Q: What does r2SCAN+rVV10 give for a Ga₂Hf₉MgSb₄(100) slab (#121)?
A: The work function Φ is 4.20 eV.

Q: What does r2SCAN meta-GGA give for a Co₃Ge₂Mn₃Si(10-11) slab (#189)?
A: The work function Φ is 4.26 eV.

Q: What does DFT (PBEsol) give for a C₄K₃S(0001) slab (#166)?
A: The work function Φ is 2.66 eV.

Task: estimate the r2SCAN+rVV10 result for an AuSr₂Te(10-14) slab (#166).
Answer: work function Φ 2.73 eV

Task: estimate the r2SCAN meta-GGA result for the (100) surface of LiCuSb (F-43m).
Answer: work function Φ 4.27 eV

Q: What does r2SCAN+rVV10 give for an AsSn₃Te₂(0001) slab (#164)?
A: The work function Φ is 4.39 eV.

Q: What does r2SCAN meta-GGA give for the (011) surface of PbP (Pmma)?
A: The work function Φ is 4.21 eV.

Task: estimate the r2SCAN meta-GGA result for the (110) surface of HfVMo (Imma).
Answer: work function Φ 3.68 eV